Computed values

NiNaGe [I4̄2m, #121] was studied in DFT-r2SCAN, where its ΔH_f equals -0.14 eV per atom.